Calculated properties

Formula, Space group, Case, Method, out-of-plane strain ε_⊥ for the (001) orientation [%]
CuAu-ordered GaAlN2, P-4m2, +1.6% biaxial strain in the (001) plane, DFT-PBEsol, -1.834
IrO2, P42/mnm, +2.4% biaxial strain in the (001) plane, DFT-PBEsol, -1.589
gamma-TiAl, P4/mmm, +1.5% biaxial strain in the (001) plane, DFT-PBEsol, -1.742
intermetallic Ti2Ag, #139, +1.5% biaxial strain in the (001) plane, DFT-PBEsol, -2.265
white tin (Sn), -, +1% biaxial strain in the (001) plane, DFT-PBEsol, -0.659
rutile SnO2, P42/mnm, -2% biaxial strain in the (001) plane, DFT-PBEsol, 1.542
NiP4Si3, #121, -1% biaxial strain in the (001) plane, DFT-PBEsol, 0.967
tetragonal C2La, #139, -1.2% biaxial strain in the (001) plane, DFT-r2SCAN, 0.186
calcium zinc nitride Ca2ZnN2, #139, -0.8% biaxial strain in the (001) plane, DFT-PBEsol, 0.304
BeO4S, #82, -2% biaxial strain in the (001) plane, DFT-PBEsol, 1.121
magnesium zinc oxide MgZnO2, #123, +2.4% biaxial strain in the (001) plane, DFT-PBEsol, -1.964
CdZnS2, P-4m2, -1.2% biaxial strain in the (001) plane, DFT-PBEsol, 1.544
platinum silicide Pt2Si, #139, +0.5% biaxial strain in the (001) plane, DFT-PBEsol, -0.585
AlB2N3, I-4m2, -1.6% biaxial strain in the (001) plane, DFT-PBEsol, 0.895